RhNi3Al4 [P4/mmm], Pt substituting for Rh, 1 in 4; r²SCAN+SOC; ΔE_sub: 0.35 eV
ZrSnPtS6 [Cm], neutral Zr monovacancy, supercell size: 36 atoms; DFT-LDA; net μ_spin per cell: 0.000 μB; largest atomic spin magnetic moment: 0.000 μB
CuAl2Se4 [I-42m], (101) surface, 19.1 Å film; r2SCAN meta-GGA; E_vac − EF: 5.99 eV
AlInB4N2Sb4 [Cm]; MACE-MPA-0 (machine-learned potential); formation enthalpy: 0.10 eV atom⁻¹